## HgZnCdSe3 (mercury zinc cadmium selenide) [Cc]
Stillinger-Weber (force field) results
lowest zone-centre optic mode frequency (negative when imaginary): 60.31 cm^-1

## C2 N3 Nb2 W3 [P-6m2]
PBEsol results
lowest zone-centre optic mode frequency (negative when imaginary): 84.84 cm^-1
ρab (phonon-limited, 300 K): 33.29 μΩ cm
λ: 0.347
conduction-electron mean free path at 300 K: 5.777 nm

## ordered In0.25Ga0.75As0.5Sb0.5 [Amm2], under 2 GPa pressure
PET-OMAD-S (machine-learned potential) results
lowest zone-centre optic mode frequency (negative when imaginary): 34.25 cm^-1

## Cd4SnTe5 (cadmium tin telluride) [R-3m]
LDA results
lowest zone-centre optic mode frequency (negative when imaginary): 33.15 cm^-1